* reaction Al(CH3CH(CH2)CH3)2* → Al(CH3CH(CH2)CH3)* + CH3CH(CH2)CH3* on Al/Cu-terminated θ-CuAl2(101): r2SCAN+rVV10//rev-vdW-DF2 (remark: this method puts whole depositions too far uphill) reaction energy (each species adsorbed separately) -0.21 eV
* rhombohedral bismuth(III) selenide in No. 166, Na-on-Bi substitution (Na_Bi), at the chemical-potential limit giving the lowest formation energy, Δμ(Na) = -2.33 eV, Δμ(Bi) = -1.09 eV (elemental references): r2SCAN+rVV10 with HSE06 band edges + a hydrogenic model with r2SCAN's band mass (remark: not checked against measurements) formation energy with Fermi level at valence band top (charge 0) 1.36 eV, formation energy with Fermi level at valence band top (charge -1) 1.36 eV
* O/Mo(110) (2×1), θ = 0.5 ML, threefold-hollow adsorption, one impact of a neutral 25 eV Ar atom, normal incidence, aimed 0.1 Å from the highest atom (O), path passing 0.10 Å from O 1.1 Å above the top and 1.65 Å from Mo at the top, slab at 0 K, depth below the host's highest atom (negative above): r2SCAN molecular dynamics (remark: one trajectory, not a mean) distance from the projectile to its nearest atom (at 1.2 fs) 3.32 Å, distance from the projectile to its nearest atom (at 7.1 fs) 2.67 Å, distance from the projectile to its nearest atom (at 13.1 fs) 2.05 Å, distance from the projectile to its nearest atom (at 19.6 fs) 1.58 Å, distance from the projectile to its nearest atom (at 24.6 fs) 1.56 Å, distance from the projectile to its nearest atom (at 32.8 fs) 2.19 Å
* α-quartz silica in No. 154, vacancy–H complex (Va_O–Hᵢ), net magnetization 0 μB (q = +1), 1 μB (q = 0): DD-r2SCAN (remark: one charge is never the lowest (negative U); one vibration describes it poorly; such values missed their lab check) Huang Rhys factor (charge +1, from the geometry of charge 0) 86, effective phonon energy (charge +1, along the +1/0 configuration coordinate) 34 meV, effective phonon energy (charge 0, along the +1/0 configuration coordinate) 17 meV, emission width at 0 K (hole capture at charge 0) 0.54 eV
* carbon substituting for oxygen near the interface of amorphous Al₂O₃ on amorphous InGaZn₄O₇, at a depth of 6.6 Å in amorphous InGaZn₄O₇ from interface 1: HSE06 (remark: one site in one model; one charge is only metastable; the glass itself may hold the carrier; includes a wider rearrangement of the stack; an unsure charge correction; this method missed its lab check) transition level above valence band of amorphous InGaZn4O7 (+4/+3) 2.95 eV
* cubic copper in No. 225, Ni-P pair (Ni on Cu's site and P on Cu's site), 108-site supercell, pair separation 4.39 Å, lattice-site separation 4.37 Å, 2 common host neighbors: RPBE on rescaled r2SCAN geometries (remark: the same calculation in r2SCAN missed its lab check on indium's pairs in Cu and Ag; may not be converged with the k-mesh) binding energy (positive if they attract) 0.003 eV
* the gas-phase protolysis TaCl5 + CH3CH2OH → Ta(CH3CH2O)Cl4 + HCl: CCSD(T)//ωB97X-D3(BJ) (remark: the same calculation in ωB97M-V missed its lab check on transition metals' reaction enthalpies) reaction enthalpy at 298 K -44.9 kJ/mol
* fluorinated α-Al₂O₃ (0001) surface with an F coverage of 10.2 nm⁻², reaction Al* + CH3CN(g) → Al(CH3CN)* at a top Al atom (originally bonded to 3 F and 3 O), reconstructed surface, 1.37 nm² cell: HSE06-D3(BJ)//r2SCAN+rVV10 (remark: not checked against measurements; the surface has many rebuilt forms, and lower ones may exist) reaction energy of the ligand's uptake -2.09 eV
* wurtzite zinc oxide in No. 186, Cu–vacancy complex (Cu_Zn–Va_Zn), total magnetic moment 2 μB for q = -1 and 1 μB for q = -2, metastable configuration at q = -1: DD-r2SCAN (remark: such values missed their lab check) relaxation energy (charge -1, from the geometry of charge -2) 0.66 eV, Huang Rhys factor (charge -1, from the geometry of charge -2) 23, effective phonon energy (charge -1, along the -1/-2 configuration coordinate) 23 meV, relaxation energy (charge -2, from the geometry of charge -1) 0.84 eV, Huang Rhys factor (charge -2, from the geometry of charge -1) 26, effective phonon energy (charge -2, along the -1/-2 configuration coordinate) 27 meV
* m-hafnia, La–Zr complex (La_Hf–Zr_Hf), charge +1, spin 1, about C1 symmetry, nucleus: La with 7 O at 2.31 to 2.42 Å, part of the defect, 2.34 Å from the atom with the most spin: r2SCAN on HSE06 geometries net spin on the atom (in its Voronoi cell) 0.041 electrons
* θ-TaN(0001), with a full layer of NH in the places of the next N, Hf atom (in C6H18HfN3; bonded to 3 N, and to 3 N of the surface) of the adsorbed product of the step N-H* + Hf(NMe2)4 → N-Hf(NMe2)3* + HNMe2, adsorption density 1.12 nm⁻²: r2SCAN+rVV10 (remark: an idealized termination; the program warned about the relaxation's electronic state; the product may have lower forms) shortest bond length Hf-N 2.10 Å, longest bond length Hf-N 2.13 Å, shortest bond length Hf-N (to the surface) 2.16 Å, longest bond length Hf-N (to the surface) 2.46 Å, height above the adsorbate-free surface's top heavy atom 1.7 Å
* wurtzite aluminum nitride, C-on-Al substitution (C_Al), total magnetic moment 0 μB for q = -1 and 1 μB for q = -2, metastable configuration at q = -1: r²SCAN (remark: it has rearranged away from the named sites; one charge is never the lowest (negative U); one vibration describes it poorly; from an extrapolated curve; such barriers missed their lab check, and real ones can be far lower) Marcus capture barrier (electron capture at charge -1) 0.26 eV
* cubic cobalt in No. 225, P trapped at a vacancy, FM order, 12 Co around P, vacancy creation included, P from PH₃ decomposition with H₂ evolution: RPBE (remark: not checked against measurements) solution energy (without zero-point energy) -0.30 eV, solution energy (with zero-point energy) -0.50 eV
* bare Ta(110), Si atom (in C6H18N3Si; bonded to 3 N, and to Ta of the surface) of reacted SiH(NMe2)3 (split into C6H18N3Si (on Ta) and H (on Ta)), coverage 0.81 per nm²: RPBE ΔSCF on r2SCAN+rVV10 geometries (remark: not checked against measurements; other products may be lower) core-level Si 2p3/2 binding-energy shift (relative to Si bonded to H and 3 N in gaseous SiH(NMe2)3, after adding the adsorbate-free surface's work function) -0.73 eV
* solid Nd(C12H22NO2)3 (C12H22NO2 has SMILES CCC(C=C([O-])C(C)(C)C)=NCCOC), P1̄ molecular crystal with 2 formula units in the primitive unit cell: rev-vdW-DF2 lowest optical phonon wavenumber at Γ 24 cm-1
* uncovered AlAs(110) surface, band of the C-C stretch of CH3 bonded to C (mixed with the rock of CH3 bonded to C; the higher in wavenumber of 2 such; 2 modes per cell) at the reacting site after the step AsH2C(CH3)3(g) → AsHC(CH3)3* + H* (at two bonded surface atoms (bare Al and bare As)), supercell cross-section 1.4 nm²: rev-vdW-DF2 (remark: the product may have lower forms) mean length of the stretching bonds 1.529 Å
* reaction Ir(CH2CHCHCH2)Cp(g) + 2/3 O2(g) → Ir(s) + CpH(g) + 5/6 CH2CHCHCH2(g) + 2/3 CO2(g): CCSD(T) with measured sublimation enthalpies reaction enthalpy at 298 K -2.94 eV
* Si-C bond of SiF₃-CH₂NH₂ cleaved by water in aqueous solution (a cluster model of an as-made or plasma-treated low-k film), microsolvated by 3 additional waters, in pure water, associative channel: ωB97M-V/C-PCM//B3LYP-D4 (remark: this method missed its lab check) Gibbs energy of the reactant complex relative to the separated reactants (25 °C) 22.8 kJ/mol, Gibbs energy of the first transition state relative to the separated reactants (Si-O forms and H transfer, 25 °C) 28.0 kJ/mol, Gibbs energy of the first intermediate relative to the separated reactants (adduct, 25 °C) -51.1 kJ/mol, Gibbs energy of the second transition state relative to the separated reactants (Si-O forms, 25 °C) -21.0 kJ/mol, Gibbs energy of the second intermediate relative to the separated reactants (adduct, 25 °C) -19.6 kJ/mol, Gibbs energy of the third transition state relative to the separated reactants (Si-C breaks and H transfer, 25 °C) 82.0 kJ/mol
* amorphous In-Ga oxide (In:Ga = 1:5), In atom (bonded to 5 O; 3.13 Å from the defect) at interstitial H (charge +1; as a hydroxyl; nearest metals Ga at 2.3 Å, Ga at 2.5 Å, Ga at 2.7 Å, In at 2.9 Å and In at 3.1 Å): LAK on r2SCAN geometries (remark: such values missed their lab check, which had only other elements; a learned potential made the glass) quadrupole coupling C_Q of ¹¹⁵In 280 MHz
* cubic indium phosphide in No. 216, Ge on In's site at the P core of the Lomer edge dislocation, Burgers vector 1/2⟨110⟩, line along ⟨110⟩, glide plane (001), core structure: 5/7 ring, one defect per 16.7 Å of line: r²SCAN (remark: the crystal between the cell's cores is strongly sheared) distance from Ge to its nearest atom (at the core, charge +1) 2.31 Å, Löwdin charge of Ge (at the core, charge +1) 0.37 e, distance of its best site from the core's centre (charge +1) 4.7 Å, excess Voronoi volume of its best site in the clean core (charge +1) -8.1 %
* LaCl3(10-10), reaction La(en)* + 3 Cl* → La vacancy + LaCl3(en)(g) (en = ethylenediamine) at a top La atom (originally bonded to 8 Cl), 1.96 nm² cell: ωB97M-V//r2SCAN+rVV10 (remark: not checked against measurements) desorption energy of the etch product 5.18 eV
* GaF₃(011̄2) (5-fold-coordinated site), reaction Ga* + PEt3(g) → Ga(PEt3)* at a top Ga atom (originally bonded to 5 F), 2.01 nm^2 surface supercell: r2SCAN+rVV10 (remark: not checked against measurements; a state may be metastable) reaction energy of the ligand's uptake -2.60 eV
* one Nb atom on free-standing monolayer 1T-PtS2 with two S vacancies, one in each face and as close as they can be, where it lands: r2SCAN+rVV10 Bader charge of Nb 1.36 e, Hirshfeld moment of Nb 0.98 μB, net spin moment 1 μB, shortest Nb-Pt distance 2.43 Å
* aqueous Si-N scission of Si(NHSiH₃)(NH₂)₂-NHSiH₃ (SiN cluster model) by 2 HF, 3 extra explicit H2O, [preassociated etchant] = 1 M, associative mechanism: ωB97M-V/SMD//B3LYP-D4 (remark: this method missed its lab check) electronic energy of the third intermediate relative to the separated reactants (adduct) -178.6 kJ/mol, electronic energy of the fourth transition state relative to the separated reactants (H transfer) -141.5 kJ/mol, electronic energy of the fourth intermediate relative to the separated reactants (adduct) -151.8 kJ/mol, electronic energy of the fifth transition state relative to the separated reactants (H transfer) -137.8 kJ/mol, electronic energy of the fifth intermediate relative to the separated reactants (adduct) -159.6 kJ/mol, electronic energy of the sixth transition state relative to the separated reactants (Si-N breaks) -134.9 kJ/mol